Simulation summary

According to r2SCAN, Ca3Zn8In3 [Immm] has a shortest Zn–Zn distance of 2.53 Å, a shortest Zn–In distance of 2.68 Å and a shortest Ca–Zn distance of 3.08 Å. At the r2SCAN level, Ti3Cr3Si5 [C2/m] shows a shortest Cr–Si distance of 2.36 Å, a shortest Si–Si distance of 2.36 Å, a shortest Cr–Cr distance of 2.39 Å and a shortest Ti–Si distance of 2.42 Å. At the r2SCAN level, ZrMnP [Pnma, No. 62] shows a plasma frequency ωp of 2.16 eV, a r.m.s. Fermi speed of 3.27 ×10⁵ m/s, a product of resistivity and mean free path of 36.8 ×10⁻¹⁶ Ω m², a ħω_p,min of 1.69 eV, a maximum plasma frequency of 2.46 eV and a best-axis ρλ of 27.4 ×10⁻¹⁶ Ω m². According to r²SCAN+rVV10, GeN4H10F6 [P21/c, No. 14] has an elastic tensor component C11 of 54.8 GPa, an elastic tensor component C12 of 19.9 GPa, an elastic tensor component C13 of 27.2 GPa, an elastic tensor component C22 of 38.3 GPa, an elastic tensor component C23 of 17.8 GPa and an elastic tensor component C33 of 51.5 GPa.